Calculated properties

Within DFT (r2SCAN), a Mg–N defect pair (Mg_Hf–N_O) in o-HfO₂ (Pca2₁, #29) (charge +2, at a 3-fold site of O, C1 symmetry, atom: the defect's N, with 2 O, 1 Mg and 1 Hf as neighbours) is found to have a largest wavenumber from the one-atom partial Hessian (rest of the lattice frozen) of 916 cm^-1, an Einstein wavenumber along the intermediate principal axis (all other atoms fixed) of 733 cm^-1 and a lowest principal Einstein frequency of the atom with the rest of the lattice held fixed of 376 cm^-1.